First-principles data

RbScCr₂O₈ (space group No. 12) / DFT-r2SCAN / CBM effective mass 1.80 mₑ